HSE06 run on niobyl phosphate (NbO(PO4)) [P4/n] finished: calculated least direct gap = 5.20 eV